DFT results

4H-SiC, vacancy–P complex (VSi–PSi), 4H polytype, charge -2, spin 1/2, on the hexagonal site of Si and the quasi-cubic site of Si, about C1 symmetry, nucleus: C with 3 Si at 1.78 to 1.79 Å, 3.38 Å from the atom with the most spin
functional: hybrid DFT (HSE06)
principal ¹³C hyperfine value (smallest in size): 13.4 MHz
principal ¹³C hyperfine value (middle in size): 13.5 MHz
principal ¹³C hyperfine value (largest in size): 46.5 MHz
core-polarization part of the isotropic ¹³C hyperfine coupling: -12.4 MHz

C in Fd-3m, Mg on a lattice site (MgC), charge +1, spin 3/2, about Td symmetry, nucleus: C with 3 C at 1.49 Å and 1 Mg at 1.87 Å, with the most spin, mean of 4 alike
functional: hybrid DFT (HSE06)
principal ¹³C hyperfine value (smallest in size): 2.28 MHz
principal ¹³C hyperfine value (middle in size): 2.28 MHz
principal ¹³C hyperfine value (largest in size): 58.6 MHz
core-polarization part of the isotropic ¹³C hyperfine coupling: -22.2 MHz